{"compound": "NaNiF4", "space_group": "Cmc21", "method": "r2SCAN linear response", "linear-response magnon bandwidth W [meV]": 219, "Curie-Weiss temperature from linear response [K]": -199, "spin-wave velocity (linear response) [km s⁻¹]": 84.5, "mean-field T_N from linear-response exchange constants [K]": 301}
{"compound": "RbCoCl₃ (rubidium cobalt chloride)", "space_group": "P4/mmm", "method": "r2SCAN linear response", "linear-response magnon bandwidth W [meV]": 90, "Curie-Weiss temperature from linear response [K]": -469, "spin-wave velocity (linear response) [km s⁻¹]": 41.9}
{"compound": "LaAc₃Fe₄O₁₂ (lanthanum actinium iron oxide)", "space_group": "R32", "method": "r2SCAN linear response", "linear-response magnon bandwidth W [meV]": 109, "Curie-Weiss temperature from linear response [K]": -871, "spin-wave velocity (linear response) [km s⁻¹]": 38.8}
{"compound": "V₂O₃ (vanadium oxide)", "space_group": "C2/c", "method": "r2SCAN linear response", "linear-response magnon bandwidth W [meV]": 173, "Curie-Weiss temperature from linear response [K]": -76, "spin-wave velocity (linear response) [km s⁻¹]": 26.7, "mean-field T_N from linear-response exchange constants [K]": 447, "expt.": "V2O3 (R-3c): Curie-Weiss temperature -600 K (powder, metallic state, below 400 K)"}
{"compound": "cubic SrTcO₃", "method": "r2SCAN linear response", "linear-response magnon bandwidth W [meV]": 256, "Curie-Weiss temperature from linear response [K]": -1098, "spin-wave velocity (linear response) [km s⁻¹]": 89.2}
{"compound": "Pb2VTcO6", "space_group": "C2/m", "method": "r2SCAN linear response", "linear-response magnon bandwidth W [meV]": 178, "Curie-Weiss temperature from linear response [K]": -348, "spin-wave velocity (linear response) [km s⁻¹]": 56.8, "mean-field T_N from linear-response exchange constants [K]": 549}
{"compound": "KFeF₄ (potassium iron fluoride)", "space_group": "Cmcm", "method": "r2SCAN linear response", "linear-response magnon bandwidth W [meV]": 49, "Curie-Weiss temperature from linear response [K]": -425, "spin-wave velocity (linear response) [km s⁻¹]": 21.6, "expt.": "KFeF4 (phase not stated): Curie-Weiss temperature -250 K (approximate value)"}
{"compound": "SrReO₃ (strontium rhenium oxide)", "space_group": "Pm3̄m", "method": "r2SCAN linear response", "linear-response magnon bandwidth W [meV]": 365, "Curie-Weiss temperature from linear response [K]": -1177, "spin-wave velocity (linear response) [km s⁻¹]": 125.7}
{"compound": "TiVO3", "space_group": "R3c", "method": "r2SCAN linear response", "linear-response magnon bandwidth W [meV]": 81, "Curie-Weiss temperature from linear response [K]": -373, "spin-wave velocity (linear response) [km s⁻¹]": 25.1, "mean-field T_N from linear-response exchange constants [K]": 378}
{"compound": "CaTcO₃ (calcium technetium oxide)", "space_group": "Pm3̄m", "method": "r2SCAN linear response", "linear-response magnon bandwidth W [meV]": 261, "Curie-Weiss temperature from linear response [K]": -1138, "spin-wave velocity (linear response) [km s⁻¹]": 89.7}
{"compound": "Fe₂Se₃ (iron selenide)", "space_group": "C2/m", "method": "r2SCAN linear response", "linear-response magnon bandwidth W [meV]": 296, "Curie-Weiss temperature from linear response [K]": -1317, "spin-wave velocity (linear response) [km s⁻¹]": 95.4, "mean-field T_N from linear-response exchange constants [K]": 1852}
{"compound": "CaReO₃ (calcium rhenium oxide)", "space_group": "R3̄c", "method": "r2SCAN linear response", "linear-response magnon bandwidth W [meV]": 274, "Curie-Weiss temperature from linear response [K]": -960, "spin-wave velocity (linear response) [km s⁻¹]": 94.4}